MgGeN2 (space group R3m)
functional: DFT-LDA
remark: doubtful: it includes the strain energy of another functional's geometry
energy of formation: -0.7 eV per atom

MnVAs$_{2}$ (space group P$\bar{3}$m1)
functional: DFT-LDA
remark: doubtful: it includes the strain energy of another functional's geometry
energy of formation: -0.3 eV per atom

Co$_{3}$Pd (space group P$\bar{6}$m2)
functional: GGA-PBE
energy of formation: 0.1 eV per atom

TiTa$_{2}$NbN$_{4}$ (space group P2/m)
functional: MACE-MPA-0 (machine-learned potential)
energy of formation: -1.2 eV per atom

CaPd$_{2}$P$_{2}$ (space group I4/mmm)
functional: PET-OMat-S (machine-learned potential)
energy of formation: -0.9 eV per atom

FeCo$_{6}$Ni$_{5}$ (space group P3m1)
functional: r2SCAN meta-GGA
remark: doubtful: it includes the strain energy of another functional's geometry
energy of formation: 0.0 eV per atom

YInAl$_{2}$O$_{6}$ (space group Cm)
functional: MACE-MPA-0+D3(BJ) (machine-learned potential)
energy of formation: -3.0 eV per atom

LiZnPSe$_{4}$ (space group I$\bar{4}$)
functional: PET-MAD-S 1.6 (machine-learned potential)
energy of formation: -0.6 eV per atom